Computed values

the gas-phase dissociative ionization e⁻ + Cu(PH3) → Cu⁺ + PH3 + 2 e⁻ by B2GP-PLYP-D3(BJ)//ωB97X-D3(BJ) (remark: not checked against measurements) => 0 K thermochemical threshold energy 8.32 eV
the gas-phase dissociative electron attachment e⁻ + AuMe3(PMe3) → AuMe2(PMe3) + CH3⁻ by PBE0-D3(BJ)//ωB97X-D3(BJ) (remark: not checked against measurements) => 0 K thermochemical threshold energy 2.49 eV
gas-phase dissociative ionization e⁻ + ZnCl(OEt) → ZnCl⁺ + OEt + 2 e⁻ by ωB97M-V//ωB97X-D3(BJ) (remark: not checked against measurements; a structure keeps a stray imaginary mode) => 0 K thermochemical threshold energy 12.33 eV
dissociative ionization of gaseous GaH2(OH) by electron impact to give GaH2 + OH⁺ + 2 e⁻ by ωB97M-V//ωB97X-D3(BJ) (remark: not checked against measurements) => 0 K thermochemical threshold energy 17.53 eV